1. nitrided SiO<sub>2</sub> film on the polar 4H-SiC surfaces, Si atom (bonded to 1 H at 1.46 Å, 2 O at 1.62 to 1.65 Å and 1 N at 1.72 Å; bonded to the added H; 1.8 Å into the amorphous SiO2 from the interface at the Si face (0001) of 4H-SiC) at an O vacancy with added H (charge 0; spin moment 1 μB; 1.6 Å into the amorphous SiO2 from the interface at the Si face (0001) of 4H-SiC) in a stack: PBEsol ΔSCF on HSE06 geometries (remark: atoms' shifts narrowly missed their lab check; one small model of the interface; a lower structure may be missing; the frozen core made Si's shifts 12% too large in test molecules; includes this model's interface dipole) initial-state (IS) core-level shift ΔE<sub>IS</sub> of Si 2p, with the mean binding energy inside defect-free 4H-SiC taken as zero 0.17 eV, Si 2p CLS, final-state part (ref. mean line inside defect-free 4H-SiC) 0.98 eV
2. (001)Si/Si<sub>4</sub>O<sub>5</sub>N<sub>2</sub> structure, Si atom (bonded to 2 O at 1.64 to 1.67 Å, 1 N at 1.73 Å and 1 Si at 2.42 Å; 1.5 Å from the defect's centre; 1.5 Å into the amorphous Si4O5N2 from the interface) at an N vacancy (charge 0; spin moment 1 μB; 0.4 Å into the amorphous Si4O5N2 from the interface) in a stack: PBEsol ΔSCF on HSE06 geometries (remark: atoms' shifts narrowly missed their lab check; one small model of the interface; the frozen core made Si's shifts 12% too large in test molecules) Si 2p ΔBE, initial-state part (with defect minus without, same atom) 0.15 eV, ΔE<sub>B</sub>^final(Si 2p), screening term only, vs. the same atom without the defect -0.61 eV
3. AlAs, nearest-neighbor Si<sub>Al</sub>–V<sub>As</sub> pair, charge 0, atom: Si with 3 As at 2.46 Å, part of the defect: r²SCAN ΔSCF (remark: such values missed their lab check; one k-point can split like atoms by about 0.3 eV; the frozen core may make Si's shifts 10 to 20% too large) initial-state Si 2p binding-energy shift with respect to the Si_Al defect with charge +1 -1.71 eV
4. zincblende Si<sub>0.5</sub>Ge<sub>0.5</sub>, Pd<sub>Si</sub> center, an ordered alloy, charge +2, atom: Si with 4 Ge at 2.39 to 2.42 Å, 3.9 Å from the defect: r²SCAN ΔSCF (remark: such values missed their lab check; one k-point can split like atoms by about 0.3 eV; the frozen core may make Si's shifts 10 to 20% too large) initial-state contribution to the Si 2p core-level shift relative to the perfect crystal 0.45 eV